At the DFT (r2SCAN) level, Co at the coincidence-lattice interface between Cu(111) and Si-terminated 3C-SiC(111) (solute coverage 1 atom per 0.72 nm², 13:9 coincidence cell, 13.9° rotation, SiC strained -1.4% and -1.4%) (remark: not checked against measurements; an idealized interface, with no sites tried inside the SiC; the conductor would break within itself first) shows a solute free-surface segregation energy, Cu fracture surface vs bulk Cu substitutional site (negative if favourable) of 0.01 eV.
At the DFT (r2SCAN) level, a Cu-on-W substitution in WN [#221] shows a Bader charge on Cu of 0.60 e, a local magnetic moment on Cu of 0.0 μ_B, a trace of the relaxation volume tensor of -1.5 Å³ and a minimum Cu-N distance of 2.08 Å.
At the HSE06 ΔSCF on r2SCAN geometries level, an O atom (neighbours Zn at 1.91 Å (which has 4 O), Zn at 1.97 Å (3 O), In at 2.18 Å (5 O), In at 2.48 Å (6 O); 3.02 Å from the defect) at interstitial H (charge -1; as H on metal; nearest metals Zn at 1.6 Å, Zn at 1.8 Å, In at 2.6 Å, In at 2.8 Å and Zn at 3.2 Å) in amorphous In-Zn oxide (In:Zn = 1:1) (remark: not checked against measurements; a learned potential made the glass; usually not the lowest form at this charge; includes a lasting rearrangement of the glass; without the cell's charged background, about 0.2 eV higher per unit of positive charge) shows a ΔBE(O 1s) relative to the O mean in the defect-free film of 0.13 eV.
At the r2SCAN+rVV10 level, Pca2₁ HfO2 with 18.8% Ga on cation sites, compensated by vacancies on 4.69% of O sites (unstressed, one Hf26Ga6O61 special quasi-random structure, single-domain, long axis labelled 1, positive 3 along the polarization relative to the fluorite parent phase) (remark: not checked against measurements) shows a piezoelectric coefficient d33 of -3.6 pm/V, a piezoelectric coefficient d31 of -1.4 pm/V, a piezoelectric coefficient d32 of -1.4 pm/V, a piezoelectric coefficient d15 of -1.1 pm/V, a piezoelectric coefficient d24 of 5.6 pm/V and an effective thin-film piezoelectric constant d33,f, clamped in plane, along c of -4.40 pm/V.
At the ωB97X-D3(BJ) level, gaseous Sn(OAc)2⁻ (doublet, rearranged, anion of: bis(acetato)tin) shows a shortest Sn–O distance of 2.181 Å.
According to transition-state theory on RPBE//r2SCAN+rVV10, the etch step *NbF + *F → NbF2(g) (the Nb is an adatom, and takes F from the terrace) on Nb(110) with 0.8 F per nm² on its terrace (1.23 nm² cell) (remark: not checked against measurements; a higher saddle may lie on the way; the products lie above the transition state) has a base-10 logarithm of the rate constant over the barrier, in s⁻¹, at 25 °C of 6.5, a base-10 logarithm of the rate constant over the barrier, in s⁻¹, at 250 °C of 9.2 and a base-10 logarithm of the rate constant over the barrier, in s⁻¹, at 600 °C of 10.6.
According to r2SCAN+rVV10, oxygen-deficient Y-doped rutile TiO2 (2 Ti-site Y and 1 O vacancy in 16 f.u.) (lowest-energy arrangement identified, zero stress, space group P1, ideal rutile cell setting with a ≤ b) (remark: not checked against measurements; the rutile cell is partly reconstructed; the rutile cell can't hold a distortion that may lower it; the cell is polar, so this may be a frozen ferroelectric's response; undoped rutile TiO2 comes out much too soft; includes local shifts around the defects) has an ionic polarization calculated from formal charges of 11.9 μC/cm2.
At the DFT (PBEsol) level, a Se-on-C substitution in 4H-SiC (4H polytype, C(h) site, q = 0) (remark: from a small supercell, whose images affect the defect strongly) shows a Se–Si distance to the 3 nearest Si neighbors of 2.24 Å, a Se–Si stretching force constant for the 3 nearest Si neighbors of 10.8 eV/Å², a Se–Si distance (4th nearest Si atom) of 2.41 Å and a bond-stretching force constant k between Se and its 4th closest Si atom of 4.3 eV/Å².
At the DD-PBE0 on HSE06 geometries level, the O vacancy in HfO2 [#29] (charge +1, spin 1/2, on the O site with 3 Hf at a mean 2.10 Å, about C1 symmetry, nucleus: Hf with 6 O at 2.10 to 2.20 Å, with the most spin) (remark: the electron may be partly the host's own) shows a net spin within the atom's Voronoi cell of 0.252 electrons.
According to r2SCAN+rVV10, the band of the symmetric Al-C stretch of CH3 bonded to Al (mixed with the rock of CH3 bonded to Al; one mode per cell) at the reacting site after the step Si-H* + AlMe3 → Si-AlMe2* + CH4 on Si(100)-(2×1), with one H on each dimer atom (1.2 nm² cell) (remark: the product may have lower forms) has a wave number (harmonic) of 582 cm^-1.
According to hybrid DFT (HSE06), the F interstitial in zinc blende GaSb [#216] (remark: a lower state may be missing; this method missed its lab check) has a highest thermodynamically stable charge state of 1 e and a lowest thermodynamically stable charge state of -1 e.
At the LAK on r2SCAN geometries level, Bi-doped Si3Ge (P-4m2, 0.694% of Si sites substituted, 2.5×10²⁰ cm⁻³) (ordered alloy, periodic array of neutral dopants, site beside 2 Si and 2 Ge, at the undoped r2SCAN lattice, site symmetry mm2, no spin-orbit coupling) (remark: the same calculation in HSE06 missed its lab check; another form is close in energy, and other methods may prefer it) shows a calculated change in Eg with doping (host-like valence edge to host-like conduction edge) of -0.011 eV.